First-principles data

* PbNbO3 (Pm-3m): DFT-PBE bulk modulus 178 GPa
* Li5BiO (F-43m), at 2 GPa: PBE+D3(BJ)+SOC volume 15.5 Å³/atom
* Ti2SiO6 (C2), under uniaxial strain of -3% in the [001] direction: DFT-PBE hole mass (harmonic mean over directions) 2.035 m_e
* ordered Hf0.5Zr0.5SiO4 (I-4m2): DFT-PBE hole mass (harmonic mean over directions) 2.485 m_e
* LuNi2Si2 (I4/mmm): optB88-vdW density of states within about 0.2 eV of the Fermi level 0.604 states/eV per atom
* YNi5 (P6/mmm), biaxially strained by +3% in the (0001) plane, cell otherwise fixed: DFT-PBE density of states within about 0.2 eV of the Fermi level 1.012 states/eV per atom, spin polarisation near the Fermi level -35.78 %, largest spin moment on one atom 0.376 μB
* hexagonal GaS, (0001)-plane biaxial strain: +4.5%: PBE+D3(BJ) lattice constant a 3.748 Å, lattice constant c 15.03 Å, density 3.697 g/cm³, mean distance to the nearest neighbour 2.388 Å, shortest distance from Ga to its first shell of neighbours 2.388 Å, longest distance from Ga to its first shell of neighbours 2.454 Å [experiment: unstrained GaS (GaS type, P63/mmc): a = 3.585 Å; unstrained GaS (hexagonal (lamellar), P63/mmc): density = 3.86 g/cm³]
* GeBi2Te4, nanosheet: DFT (LDA) ionization potential 5.33 eV
* Ba2SnPbO6 (Fm-3m), (001)-plane biaxial strain: +2%: PET-MAD-S 1.6+D3(BJ) (machine-learned potential) lowest optical phonon at the zone centre (negative if imaginary) -107.9 cm⁻¹
* Hf4CN3 (Cmmm), +2% biaxial strain in the (100) plane: DFT-PBEsol volume 11.9 Å³/atom
* CdSnGe2O7 (C2): GW (G0W0 from PBEsol) theoretical smallest direct gap 3.884 eV
* Cs3Bi (P63/mmc): DFT-PBE theoretical band gap 0.00 eV [experiment: Cs3Bi (phase not stated): band gap = 0.5 eV]